Computed values

Compound; Symmetry; Functional; Calculated energy gap [eV]
lithium beryllium phosphate; R3; HSE06 hybrid DFT; 8.30
Pb3HgI6Br2; C2/m; r2SCAN+rVV10; 1.55